First-principles data

| Compound | Symmetry | System | Method | Remark | VBM depth below vacuum [eV] |
|---|---|---|---|---|---|
| orthorhombic perovskite zinc metagermanate(001) | - | slab thickness = 7.5 Å | r2SCAN | - | 7.3 |
| SrAs<sub>2</sub>O<sub>6</sub>(10-11) | P6<sub>3</sub>/mcm | slab thickness = 5.9 Å | r2SCAN | - | 7.4 |
| copper niobate(100) | P-1 | slab thickness = 3.6 Å | r2SCAN+D3(BJ) | not the ground state | 6.4 |
| HfZr<sub>2</sub>TiS<sub>8</sub> | - | 2D sheet | PBEsol | - | 6.2 |
| ZrSn<sub>2</sub>S<sub>2</sub>Se<sub>4</sub> | C2/m | 2D sheet, 2 layers thick | LDA | - | 6.1 |
| CsHgBrI2 | P21/m | (010) surface, 13.4 Å film | v2-sregTM | - | 6.2 |
| BaMg<sub>2</sub>As<sub>2</sub>(100) | I4/mmm | slab thickness = 4.3 Å | r2SCAN | - | 3.8 |
| MgYCuP<sub>2</sub>(11-20) | P3m1 | slab thickness = 16.0 Å | HSE06 | - | 4.2 |